Task: estimate the a test of r2SCAN+U's magnetic order (no splitting calculated) result for VAsO$_{4}$ in No. 62.
Answer: mean altermagnetic splitting in HSE06 0.000 eV

Q: What does a test of r2SCAN's magnetic order (no splitting calculated) give for Cu$_{2}$SiO$_{4}$ in No. 88?
A: The mean altermagnetic splitting in HSE06 is 0.000 eV.

Q: What does HSE06 give for GaV$_{2}$O$_{4}$ in No. 109?
A: The mean altermagnetic splitting in HSE06 is 0.081 eV.

Task: estimate the a test of r2SCAN+U's magnetic order (no splitting calculated) result for BiCrO4 in I41md.
Answer: mean altermagnetic splitting in HSE06 0.000 eV

Task: estimate the a test of r2SCAN's magnetic order (no splitting calculated) result for Gd2SiO5 in P21/c (remark: not an altermagnet, but too close in energy to one to be ranked).
Answer: mean altermagnetic splitting in HSE06 0.000 eV

Q: What does a test of r2SCAN+U's magnetic order (no splitting calculated) give for FeVO(PO4) in C2/c (remark: not an altermagnet)?
A: The mean altermagnetic splitting in HSE06 is 0.000 eV.

Task: estimate the a test of r2SCAN's magnetic order (no splitting calculated) result for Ba$_{2}$Sr$_{2}$MnFeTa$_{2}$O$_{12}$ in No. 12 (remark: not an altermagnet).
Answer: mean altermagnetic splitting in HSE06 0.000 eV

Task: estimate the HSE06 result for modified pyrochlore RbFe$_{2}$F$_{6}$ (remark: from a coarse k-mesh).
Answer: mean altermagnetic splitting in HSE06 0.000 eV

Q: What does a test of r2SCAN+U's magnetic order (no splitting calculated) give for BiV$_{5}$O$_{10}$ in No. 1 (remark: not an altermagnet)?
A: The mean altermagnetic splitting in HSE06 is 0.000 eV.

Q: What does HSE06 give for V$_{2}$SiO$_{5}$ in No. 70?
A: The mean altermagnetic splitting in HSE06 is 0.054 eV.

Q: What does a test of r2SCAN+rVV10's magnetic order (no splitting calculated) give for Cu(SCN)$_{2}$ in No. 2 (remark: not an altermagnet)?
A: The mean altermagnetic splitting in HSE06 is 0.000 eV.

Q: What does a test of r2SCAN+U's magnetic order (no splitting calculated) give for LuMnF6 in I4/mmm (remark: not an altermagnet)?
A: The mean altermagnetic splitting in HSE06 is 0.000 eV.

Task: estimate the HSE06 result for MgNiGeO$_{4}$ in No. 74.
Answer: mean altermagnetic splitting in HSE06 0.068 eV

Task: estimate the HSE06 result for InOsO$_{4}$ in No. 18.
Answer: mean altermagnetic splitting in HSE06 0.067 eV

Q: What does HSE06 give for CoTiO3F in Cc?
A: The mean altermagnetic splitting in HSE06 is 0.077 eV.

Q: What does a test of r2SCAN+U's magnetic order (no splitting calculated) give for TaMo2O6 in P-421m (remark: not an altermagnet)?
A: The mean altermagnetic splitting in HSE06 is 0.000 eV.

Task: estimate the a study of an altermagnet's splitting in HSE06 (with r2SCAN's k-mesh correction) result for MnAlOsO$_{6}$ in No. 113 (remark: from a coarse k-mesh).
Answer: mean altermagnetic splitting in HSE06 0.058 eV

Task: estimate the a test of r2SCAN's magnetic order (no splitting calculated) result for Ca2MnRuO6 in P21/c (remark: not an altermagnet).
Answer: mean altermagnetic splitting in HSE06 0.000 eV

Task: estimate the HSE06 result for NaCuVF7 in C2/c.
Answer: mean altermagnetic splitting in HSE06 0.078 eV

Task: estimate the HSE06 result for BiFeMoSbO$_{7}$ in No. 9.
Answer: mean altermagnetic splitting in HSE06 0.201 eV

Q: What does HSE06 give for VO$_{2}$ in No. 63?
A: The mean altermagnetic splitting in HSE06 is 0.011 eV.

Task: estimate the HSE06 result for CrSbO$_{4}$ in No. 109.
Answer: mean altermagnetic splitting in HSE06 0.082 eV

Task: estimate the HSE06 result for NbMo$_{2}$O$_{6}$ in No. 7.
Answer: mean altermagnetic splitting in HSE06 0.056 eV

Q: What does a test of r2SCAN+U's magnetic order (no splitting calculated) give for CoFe3V2O10 in P1 (remark: not an altermagnet)?
A: The mean altermagnetic splitting in HSE06 is 0.000 eV.

Task: estimate the HSE06 result for Fe$_{12}$V$_{5}$O$_{26}$(PO$_{4}$) in No. 5.
Answer: mean altermagnetic splitting in HSE06 0.051 eV

Task: estimate the a test of r2SCAN's magnetic order (no splitting calculated) result for CuFeVO$_{5}$ in No. 62 (remark: not an altermagnet).
Answer: mean altermagnetic splitting in HSE06 0.000 eV

Task: estimate the a test of r2SCAN+U's magnetic order (no splitting calculated) result for CuMnTeO$_{4}$F$_{2}$ in No. 33 (remark: not an altermagnet).
Answer: mean altermagnetic splitting in HSE06 0.000 eV

Q: What does a test of r2SCAN's magnetic order (no splitting calculated) give for Sr2N2S in P42/mmc (remark: not an altermagnet)?
A: The mean altermagnetic splitting in HSE06 is 0.000 eV.

Task: estimate the a test of r2SCAN's magnetic order (no splitting calculated) result for Fe2SiO4 in Fddd (remark: not an altermagnet).
Answer: mean altermagnetic splitting in HSE06 0.000 eV

Q: What does HSE06 give for NiFeHTeO$_{6}$ in No. 4?
A: The mean altermagnetic splitting in HSE06 is 0.039 eV.

Q: What does a test of r2SCAN+U's magnetic order (no splitting calculated) give for CrNbO$_{4}$ in No. 109 (remark: not an altermagnet)?
A: The mean altermagnetic splitting in HSE06 is 0.000 eV.

Q: What does a test of r2SCAN+rVV10's magnetic order (no splitting calculated) give for Cd4MnTeSe4 in I-4 (remark: not an altermagnet)?
A: The mean altermagnetic splitting in HSE06 is 0.000 eV.